TiPdAl (No. 189) was studied in PBEsol, where its C33 equals 131.2 GPa, its C44 equals 72.04 GPa, its Hill-averaged Poisson ratio equals 0.344, its vL (polycrystal) equals 5.612 km s⁻¹, its vt (polycrystal) equals 2.735 km s⁻¹ and its Debye temperature from elastic constants equals 369.2 K.

Within r2SCAN, Cu2CdGeTe4 (I-42m) is found to have a C33 of 68.93 GPa, a C44 of 30.51 GPa, a Hill-averaged Poisson ratio of 0.309, a vL (polycrystal) of 3.704 km s⁻¹, a vt (polycrystal) of 1.947 km s⁻¹ and a Debye temperature from elastic constants of 211.8 K.

Mg₃Sc₂Fe (No. 123) was studied in HSE06, where its C33 equals 60.97 GPa, its C44 equals 52.78 GPa, its Hill-averaged Poisson ratio equals 0.220, its vL (polycrystal) equals 6.039 km s⁻¹, its vt (polycrystal) equals 3.620 km s⁻¹ and its Debye temperature from elastic constants equals 436.4 K.

Mg₂LaAs₂ (No. 164) was studied in r2SCAN, where its C33 equals 112.3 GPa, its C44 equals 52.83 GPa, its Hill-averaged Poisson ratio equals 0.241, its vL (polycrystal) equals 5.126 km s⁻¹, its vt (polycrystal) equals 2.995 km s⁻¹ and its Debye temperature from elastic constants equals 342.5 K.

AlB2-type yttrium diboride (No. 191) was studied in PBEsol, where its C33 equals 345.5 GPa, its C44 equals 171.6 GPa, its Hill-averaged Poisson ratio equals 0.146, its vL (polycrystal) equals 8.637 km s⁻¹, its vt (polycrystal) equals 5.559 km s⁻¹ and its Debye temperature from elastic constants equals 797.5 K.

MoNi₃ (No. 194) was studied in PBEsol, where its C33 equals 452.3 GPa, its C44 equals 82.85 GPa, its Hill-averaged Poisson ratio equals 0.323, its vL (polycrystal) equals 6.308 km s⁻¹, its vt (polycrystal) equals 3.229 km s⁻¹ and its Debye temperature from elastic constants equals 477.4 K.

TiTa2W3N6 (P3m1) was studied in PBEsol, where its C33 equals 747.2 GPa, its C44 equals 166.3 GPa, its Hill-averaged Poisson ratio equals 0.263, its vL (polycrystal) equals 6.705 km s⁻¹, its vt (polycrystal) equals 3.804 km s⁻¹ and its Debye temperature from elastic constants equals 581.6 K.

Within HSE06+D3(BJ), YFClI (No. 160) is found to have a C33 of 35.56 GPa, a C44 of 9.12 GPa and a Hill-averaged Poisson ratio of 0.284.

Within PBEsol, CsYW₂O₈ (No. 164) is found to have a C33 of 22.39 GPa, a C44 of 11.32 GPa, a Hill-averaged Poisson ratio of 0.257, a vL (polycrystal) of 2.957 km s⁻¹, a vt (polycrystal) of 1.691 km s⁻¹ and a Debye temperature from elastic constants of 201.9 K.

Within PBEsol, SrRuCoAs2 (I-4m2) is found to have a C33 of 94.30 GPa, a C44 of 34.06 GPa, a directionally averaged bare plasma frequency of 3.314 eV, an ωp (basal plane) of 3.489 eV, a c-axis unscreened plasma energy of 2.932 eV and a ρ0λ averaged over transport directions of 19.52 10⁻¹⁶ Ω m².

Mg₃AlB₈ (No. 191) was studied in PBEsol, where its C33 equals 319.5 GPa, its C44 equals 68.12 GPa, its Hill-averaged Poisson ratio equals 0.184, its vL (polycrystal) equals 10.97 km s⁻¹, its vt (polycrystal) equals 6.825 km s⁻¹ and its Debye temperature from elastic constants equals 1070 K.

Within rVV10, ZrTi₂S₂Se₄ (No. 156) is found to have a C33 of 44.03 GPa, a C44 of 11.71 GPa and a Hill-averaged Poisson ratio of 0.243.

Within HSE06, InAl₃N₂As₂ (No. 156) is found to have a C33 of 214.5 GPa, a C44 of 42.13 GPa, a Hill-averaged Poisson ratio of 0.313, a Vickers hardness (empirical model) of 6.737 GPa, a vL (polycrystal) of 6.074 km s⁻¹ and a vt (polycrystal) of 3.170 km s⁻¹.

Within PBEsol, Mg₂Y₂ZnAu₃ (No. 107) is found to have a C33 of 113.5 GPa, a C44 of 37.64 GPa, a Hill-averaged Poisson ratio of 0.345, a vL (polycrystal) of 3.546 km s⁻¹, a vt (polycrystal) of 1.727 km s⁻¹ and a Debye temperature from elastic constants of 213.2 K.

Within PBEsol, BaCaIr₂N₂ (No. 115) is found to have a C33 of 119.8 GPa, a C44 of 33.31 GPa, a directionally averaged bare plasma frequency of 5.239 eV, an ωp (basal plane) of 6.321 eV, a ρ0λ averaged over transport directions of 14.45 10⁻¹⁶ Ω m² and a resistivity–mean free path product in the basal plane of 10.18 10⁻¹⁶ Ω m².

LaCoNiAs₂ (No. 119) was studied in PBEsol (remark: doubtful), where its C33 equals 117.3 GPa.